Formula & Space group & Case & Functional & Remark & Result \\
\hline
amorphous InGaZnO4 & - & Ga atom (bonded to 4 O; 3.79 Å from the defect) at an O vacancy holding one H (charge -1; as H on metal; the missing O was bonded to 1 In, 1 Ga and 1 Zn; nearest metals Ga at 1.4 Å, In at 1.7 Å, Zn at 2.2 Å, Zn at 3.3 Å and In at 3.5 Å) & r2SCAN meta-GGA & not checked against measurements; a learned potential made the glass; metals trap two of the electrons, and in HSE06 such forms are almost never as stable as charge +1; without the cell's charged background, about 0.2 eV higher per unit of positive charge; with the core hole its sign may differ & initial-state Ga 1s binding-energy shift (relative to its element's mean in the defect-free film) -0.32 eV; initial-state Ga 1s binding-energy shift (relative to the same atom without the defect) -0.29 eV \\
gas-phase dissociative ionization e⁻ + GaMe2(NHMe) → GaMe2⁺ + NHMe + 2 e⁻ & - & - & PBE0-D3(BJ)//ωB97X-D3(BJ) & not checked against measurements & thermochemical threshold energy at 0 K 9.43 eV \\
bare monoclinic ZrO2(-111) & - & Si atom (in SiH3; bonded to 3 H, and to O of the surface) of reacted trisilylamine (split into SiH3 (on O) and H6NSi2 (on Zr)), coverage 0.75 per nm² & PBEsol ΔSCF on r2SCAN+rVV10 geometries & not checked against measurements; other products may be lower & core-level Si 2p3/2 binding-energy shift (relative to Si bonded to 3 H and N in gaseous SiH3(NSi2H6)) -0.76 eV \\
OH⁻-induced Si–O bond scission in Si(CH$_{3}$)$_{3}$–OSiH$_{3}$ (low-k OSG cluster model) in aqueous solution & - & 3 further explicit waters, etchant at 1 mol/L, associative path & ωB97M-V/SMD//B3LYP-D4 & this method missed its lab check & Gibbs energy barrier at 25 °C (largest rise from the reactants or any minimum reached first) 71.2 kJ/mol; log10 of the Eyring rate per bond in s⁻¹ (25 °C, 1 mol/L of etchant) 0.3; log10 of the second-order Eyring rate constant per bond in L mol⁻¹ s⁻¹ (25 °C, dilute limit) 0.3 \\
monoclinic OsSi$_{2}$ (osmium disilicide) & C2/m & r2SCAN structure, axes b < c < a & r2SCAN with spin–orbit coupling & it has a gap, or nearly one, in some functional, so may be no metal & mean Fermi velocity 2.33 ×10⁵ m/s \\
gaseous GeMe(NH2) & - & name: amido(methyl)germanium & ωB97M-V//ωB97X-D3(BJ) & more diffuse functions might bind the anion more; the ion is at best metastable & Ge 4p share of the extra electron's orbital in the relaxed anion 86 %; N 2p share of the extra electron's orbital in the relaxed anion 6 %; share of the extra electron's orbital in the relaxed anion that lies outside the free atoms' occupied shells 4 %; root-mean-square radius of the extra electron's orbital in the relaxed anion 2.2 Å \\
gaseous SCl⁺ & - & cation of: sulfur monochloride & ωB97M-V//ωB97X-D3(BJ) & - & ground-state spin multiplicity 3 \\
surface step Ir(CH$_{2}$CHCH$_{2}$)$_{2}$* + H* → Ir(CH$_{2}$CHCH$_{2}$)* + CH$_{3}$CHCH$_{2}$* on the (111) face of iridium & - & - & optB88-vdW//rev-vdW-DF2 & this method puts whole depositions too far uphill & reaction energy (each species adsorbed separately) 0.13 eV \\
gas-phase reaction MoCl5(NiPr2) → MoCl5 + NiPr2 & - & - & ωB97M-V//PBE0-D3(BJ) & not checked against measurements; unsure, as CCSD(T) disagrees; spin-contaminated & bond dissociation enthalpy at 298 K 83.8 kJ/mol; Gibbs energy of reaction at 298 K and 1 bar 22 kJ/mol; Gibbs energy of reaction at 500 K and 1 bar -20 kJ/mol; Gibbs energy of reaction at 700 K and 1 bar -61 kJ/mol \\
N vacancy with added 2 F near the interface of Si3N4 on Si(001) & - & 0.1 Å into the Si from interface 1 & r2SCAN meta-GGA & one site in one model; one charge is only metastable; the same calculation in HSE06 missed its lab check & transition level above valence band of Si (0/-1) 1.03 eV \\
amorphous SiO$_{2}$ with 4.1 OH groups/nm² & - & Zr atom (in a molecule with no bond to the surface; bonded to 3 N and 5 C) of intact adsorbed ZrCp(NMe2)3, coverage 0.69 per nm² & HSE06 ΔSCF on r2SCAN+rVV10 geometries & its lab check passed, but had no case like this; one small patch, and a learned potential made the glass; the surface is metastable, as it has a lower form; its calibration, in a metal, may not carry over; at best metastable, as a reacted form is lower; less sure for a transition metal in a compound & core-level Zr 3d5/2 binding energy (from the vacuum level of the adsorbate-free surface, calibrated to one measured line) 186.27 eV \\
adsorbed Se atom on suspended single-layer penta-PdSe$_{2}$ & - & - & HSE06 hybrid DFT & depends on the cell's size; not checked against measurements & binding energy of the free neutral atom to the sheet (positive if bound) 1.62 eV \\